Computed values

Formula  System  Method  Remark  Result
4L-MoS2 with the stacking sequence AbA-CaC-AbA-BaB  stacking notation starts at the bottom, capitals mark anions  rev-vdW-DF2  not checked against measurements  lattice constant (fixed at the lone layer's) 3.163 Å; interlayer binding energy (per interface) 22.69 meV/Å²; electrostatic potential step (vacuum above minus below) -0.2 mV; out-of-plane 2D polarization (positive upward) -0.002 pC/m
5-layer stack of BN in Ab Ca Ac Ca Ab stacking  stacking notation starts at the bottom, capitals mark anions  LDA  not checked against measurements  lattice constant (fixed at the lone layer's) 2.489 Å; electrostatic potential step (vacuum above minus below) 0.0 mV; out-of-plane 2D polarization (positive upward) 0.000 pC/m
5-ML WSe2 with AbA/BcB/AbA/BaB/AbA interlayer registry  stacking notation starts at the bottom, capitals mark anions  r2SCAN+rVV10  -  lattice constant (fixed at the lone layer's) 3.303 Å
two-quintuple-layer α-In2Se3 slab (tetrahedral sides away from the van der Waals gap) during interlayer slip from AbBcA-BaCcB to AbBcA-CbAaC  biaxial strain of -1%, stacking sequence read from the bottom up, capital letters denote anions  rev-vdW-DF2  not checked against measurements; a layer's own planes slip at some shifts, so it may keep its form only by symmetry  lattice constant (fixed at the lone layer's with this strain) 4.016 Å; change in the electrostatic potential step (vacuum above minus below) -61.4 mV; switchable 2D polarization (half the magnitude of the change in the vertical dipole per area) 0.272 pC/m
5-layer stack of WS2 in AbA BcB CaC AcA CaC stacking  stacking notation starts at the bottom, capitals mark anions  LDA  not checked against measurements  lattice constant (fixed at the lone layer's) 3.131 Å; electrostatic potential step (vacuum above minus below) -158.9 mV; out-of-plane 2D polarization (positive upward) -1.407 pC/m
a stack of α-In2Se3-type Ga2Se3 (fourfold side down), α-In2Se3-type Ga2Se3 (fourfold side down) and α-In2Se3-type Ga2Se3 (fourfold side up) (bottom to top) in AbBcA BcCaB CbAaC stacking  sites lettered from the bottom, anions in capitals  r2SCAN+rVV10  not checked against measurements  lattice constant (fixed at the lone layer's) 3.776 Å; magnitude of the electrostatic potential step across a lone α-In2Se3-type Ga2Se3 layer on this lattice 1.285 V; interlayer binding energy (per interface) 16.60 meV/Å²; electrostatic potential step (vacuum above minus below) -1149.1 mV; out-of-plane 2D polarization (positive upward) -10.174 pC/m
stack of MoS2, WS2 and WS2 (bottom to top) in AbA BcB CbC stacking  atomic planes listed from the bottom, A/B/C for anions, layers strained to share one in-plane unit cell  rev-vdW-DF2  not checked against measurements  lattice constant 3.168 Å; interlayer binding energy (per interface) 22.60 meV/Å²; electrostatic potential step (vacuum above minus below) -25.6 mV; out-of-plane 2D polarization (positive upward) -0.227 pC/m
parallel-aligned MoSe2 bilayer undergoing in-plane interlayer translation from AbA BcB to AbA CaC registry  biaxial strain of -1%, stacking sequence read from the bottom up, capital letters denote anions  LDA  not checked against measurements  lattice constant (fixed at the lone layer's with this strain) 3.212 Å; change in the electrostatic potential step (vacuum above minus below) 128.7 mV; switchable 2D polarization (half the magnitude of the change in the vertical dipole per area) 0.570 pC/m; sliding barrier 19.25 meV per unit cell; sliding barrier per area 2.155 meV/Å²; peak interlayer shear stress 594 MPa
3-layer stack of InSe in AbbA BccB AbbA stacking  stacking notation starts at the bottom, capitals mark anions  optB86b-vdW  not checked against measurements  lattice constant (fixed at the lone layer's) 4.022 Å; interlayer binding energy (per interface) 18.85 meV/Å²; electrostatic potential step (vacuum above minus below) 0.0 mV; out-of-plane 2D polarization (positive upward) 0.000 pC/m
a 3-layer stack of WSi2N4 in AbBcBbA BcCaCcB CbBaBbC stacking  sites lettered from the bottom, anions in capitals  rev-vdW-DF2  not checked against measurements  lattice constant (fixed at the lone layer's) 2.909 Å; interlayer binding energy (per interface) 24.84 meV/Å²; electrostatic potential step (vacuum above minus below) 139.6 mV; out-of-plane 2D polarization (positive upward) 1.236 pC/m
a parallel bilayer of H-MoTe2 sliding from AbA BcB to AbA CaC stacking  under a vertical pressure of 4 GPa, sites lettered from the bottom, anions in capitals  rev-vdW-DF2  not checked against measurements  lattice constant (fixed at the lone layer's) 3.523 Å; change in the electrostatic potential step (vacuum above minus below) 206.7 mV; switchable 2D polarization (half the magnitude of the change in the vertical dipole per area) 0.915 pC/m; 2D elastic constant C11 of one layer 88.5 N/m; 2D elastic constant C12 of one layer 19.6 N/m
bilayer of WSSe (Se-W-S from the bottom) on WSSe (S-W-Se from the bottom) sliding from AbA BcB to AbA CaC stacking  stacking notation starts at the bottom, capitals mark anions  rev-vdW-DF2  not checked against measurements  lattice constant (fixed at the lone layer's) 3.234 Å; change in the electrostatic potential step (vacuum above minus below) 78.3 mV; switchable 2D polarization (half the magnitude of the change in the vertical dipole per area) 0.347 pC/m; 2D elastic constant C11 of one layer 137.3 N/m; 2D elastic constant C12 of one layer 26.4 N/m